Simulation summary

Ir3PtZnGa3(0 0 1) surface (P4mm) / DFT (r2SCAN) / γ_surf: 1.37 J m-2
La4Ni3Ir (P-3m1) / DFT (r2SCAN) / V/N: 26.6 A^3/atom